First-principles data

HSE06 run on amorphous oxide of In and Ga in the atomic ratio 1:5, O vacancy (charge +1; the missing O was bonded to 1 In and 2 Ga; nearest metals Ga at 1.5 Å, Ga at 2.0 Å, In at 2.5 Å, Ga at 3.3 Å and Ga at 3.6 Å) (remark: not checked against measurements; a learned potential made the glass) finished: energy relative to the mean of the two neighbouring charge states (positive if this form is never stable) = 0.96 eV
PBE0-D3(BJ)/SMD//B3LYP-D4 run on aqueous Ge-Si scission with HF2⁻ as the etching species (Ge(SiH3)F2-SiH3 cluster for SiGe), 3 additional explicit water molecules, 1 M etchant, associative mechanism (remark: this method missed its lab check) finished: Gibbs energy of the reactant complex relative to the separated reactants (25 °C) = 22.3 kJ/mol, Gibbs energy of the first transition state relative to the separated reactants (Ge-O forms and 2 H transfers, 25 °C) = 56.7 kJ/mol, Gibbs energy of the first intermediate relative to the separated reactants (adduct, 25 °C) = 37.3 kJ/mol, Gibbs energy of the second transition state relative to the separated reactants (Ge-F forms, Ge-O breaks and H transfer, 25 °C) = 66.1 kJ/mol, Gibbs energy of the second intermediate relative to the separated reactants (adduct, 25 °C) = 15.7 kJ/mol, Gibbs energy of the third transition state relative to the separated reactants (Ge-F forms and H transfer, 25 °C) = 87.6 kJ/mol
HSE06 run on ZrSiO4 (zirconium orthosilicate) (space group I4_1/amd, no. 141), gold atom occupying a silicon lattice site, μi = μi(pure element) for every species (remark: not checked against measurements) finished: formation energy with Fermi level in mid gap = 11.95 eV, most stable charge with Fermi level in mid gap = -1 e, formation energy with Fermi level at valence band top (charge +1) = 12.13 eV, formation energy with Fermi level at valence band top (charge 0) = 13.25 eV, formation energy with Fermi level at valence band top (charge -1) = 15.17 eV, formation energy with Fermi level at valence band top (charge -2) = 18.60 eV
PBE0-D3(BJ)//ωB97X-D3(BJ) run on gas-phase dissociative electron attachment e⁻ + Si(OMe)(OEt) → Si(OEt)⁻ + OCH3 (remark: not checked against measurements) finished: thermochemical threshold energy at 0 K = 3.96 eV
ωB97M-V//PBE0-D3(BJ) run on gas-phase reaction Ta(vinyl)Cl4 → TaHCl4 + C2H2 (remark: not checked against measurements; the saddle lies below the separated products) finished: activation enthalpy at 298 K (one step) = 164.5 kJ/mol, Gibbs energy of activation at 298 K and 1 bar (one step) = 165 kJ/mol, Gibbs energy of activation at 500 K and 1 bar (one step) = 165 kJ/mol, Gibbs energy of activation at 700 K and 1 bar (one step) = 165 kJ/mol
DD-PBE0 on HSE06 geometries run on hexagonal lanthanum(III) oxide, lanthanum vacancy, charge 0, spin 1/2, about C1 symmetry, nucleus: La with 7 O at 2.27 to 2.93 Å, 4.74 Å from the atom with the most spin (remark: a lower, rearranged state exists; the state is in doubt) finished: net spin on the atom (in its Voronoi cell) = 0.001 electrons
LAK on r2SCAN geometries run on a-InGaZnO (In:Ga:Zn = 2:1:2), O atom (bonded to 2 In, 1 Ga and 1 Zn; 3.19 Å from the defect) at an O vacancy holding two H (charge 0; as two H on metals; the missing O was bonded to 2 In and 2 Zn; nearest metals In at 2.2 Å, In at 2.2 Å, Zn at 2.6 Å, Zn at 3.1 Å and In at 3.7 Å) (remark: such values missed their lab check; a learned potential made the glass) finished: quadrupole coupling C_Q of ¹⁷O = -1.75 MHz
PBE0-D3(BJ)//ωB97X-D3(BJ) run on gaseous ZrF(NMe2)2, name: bis(dimethylamido)fluorozirconium (remark: not checked against measurements) finished: vertical ionization energy = 5.92 eV, adiabatic ionization energy = 5.83 eV, vertical electron affinity = 0.15 eV, adiabatic electron affinity = 0.22 eV, anion vertical detachment energy = 0.22 eV
r²SCAN run on alpha-Si3N4 (space group P31c), K on Si's site, on the 6c site with 4 N neighbours at a mean 1.74 Å (remark: the spin is unsure) finished: unpaired electrons (charge 0) = 1, unpaired electrons (charge -1) = 0.0, unpaired electrons (charge -2) = 1, unpaired electrons (charge -3) = 0.0, local moment on the K atom (charge 0, in its PAW sphere) = 0.00 μB, local moment on the K atom (charge -2, in its PAW sphere) = 0.00 μB
r2SCAN+rVV10 run on bare Co(0001) surface, band of the twist of CH2 bonded to C and S (mixed with the rock of CH3 bonded to C; the higher in wavenumber of 2 such; one mode per cell) at the reacting site after the step EtSH → SEt* + H* (EtSH dissociates at a bond to H), cell area 0.8 nm² (remark: the product may have lower forms) finished: share of the named motion in the band = 42 %
r2SCAN with HSE06 band edges run on cubic BAs (space group F-43m), interstitial W (remark: a lower state may be missing; a charge may not be stable) finished: highest stable charge = 2 e
r2SCAN-D4//ωB97X-D3(BJ) run on gaseous Sb(OH)3, name: trihydroxoantimony (remark: not checked against measurements) finished: vertical ionization energy = 10.09 eV, adiabatic ionization energy = 9.53 eV, adiabatic electron affinity = 0.27 eV, anion vertical detachment energy = 1.82 eV